HSE06 predicts that the (11-20) face of MnRh3Ga2 (space group P-3m1) (4.2 Å thin film) (remark: doubtful) has a WF of 4.64 eV.

HSE06 gives the (10-10) face of CoMoAs2 (space group P6_3/mmc) (11.8 Å thin film) a WF of 4.88 eV.

BEEF-vdW gives the (10-10) face of Y3NiIn2Ga3 (space group P-62m) (12.3 Å thin film) a WF of 3.69 eV.

mTASK predicts that tantalum replacing tungsten (Ta_W) (next to 6 Se) in a sheet of W2Mo3S2Se8 (Ta doping level: 25%) has a WF of 5.30 eV.

HISS predicts that the (10-10) face of LaRuIn (space group P-62m) (19.3 Å thin film) has a WF of 2.60 eV.

PBEsol gives the (100) face of LaCo2AsN (space group Cmcm) (7.5 Å thin film) a WF of 3.80 eV.

PBEsol predicts that the (110) face of V5Mo3 (space group P4/mmm) (8.5 Å thin film) has a WF of 4.72 eV.

PBEsol predicts that the (010) face of SrAgAl2Si (space group Imm2) (8.8 Å thin film) has a WF of 3.71 eV.

MVS predicts that the (11-20) surface of Ir3Zn (space group P-6m2) (8.2 Å film) has a WF of 4.38 eV.

HSE06 predicts that a slab cut parallel to the (110) plane of TiIrO4 (~9 Å slab cut parallel to {100} of the tetragonal parent structure, with Se occupying the outermost O sites) has a WF of 5.50 eV.

vdW-DF gives the (010) face of Ru5Pt2 (space group Immm) (5.7 Å thin film) a WF of 4.77 eV.

In the lab, Nb (bcc, Im-3m) shows a work function of 4.36 eV (single crystal, (111) face). HSEsol predicts that the (111) face of niobium (Nb) (space group Fd-3m) (11.0 Å thin film) has a WF of 4.25 eV.

vdW-DF-cx predicts that the (11-20) face of palladium monotelluride (PdTe) (space group R3m) (22.1 Å thin film) has a WF of 4.76 eV.

HSE06 gives the (10-10) face of Zr3Co2PdAl3 (space group P-62m) (12.0 Å thin film) a WF of 3.83 eV.

r2SCAN gives a slab cut parallel to the (10-11) plane of Au4InGa2 (around 11 Å in thickness, indices relative to the ordered structure's axes, outermost Ga exchanged for Al) a WF of 4.41 eV.

PBEsol gives a (001) film of Sr3Au2Ge2 (about 14 Å thick (on the ordered crystal's own axes), with Ba for the outermost Sr) a WF of 2.51 eV.

r2SCAN predicts that the (10-10) face of TiTa6Nb2 (space group P-3m1) (8.0 Å thin film) has a WF of 3.88 eV.

HSE06 gives the (0001) face of Ru4Rh3 (space group P6_3/m) (10.7 Å thin film) a WF of 5.12 eV.

r2SCAN gives the (0001) face of Mg6IrPd2 (space group P-3m1) (8.5 Å thin film) a WF of 3.04 eV.

LDA gives the (110) face of ordered Nb2W0.5Mo2.5 (space group P4/mmm) (6.8 Å thin film) a WF of 4.52 eV.

HSE06 predicts that the (111) face of Rh3Ga (space group Pm-3m) (13.1 Å thin film) has a WF of 4.93 eV.

mBEEF gives the (110) face of MgZrPd2 (space group Fm-3m) (11.4 Å thin film) a WF of 3.98 eV.

r2SCAN predicts that the (10-10) face of Ca2LaGa6 (space group P6/mmm) (6.4 Å thin film) has a WF of 3.92 eV.

HISS predicts that the (10-10) face of Ca2Au6Sb (space group P-3m1) (22.0 Å thin film) has a WF of 3.79 eV.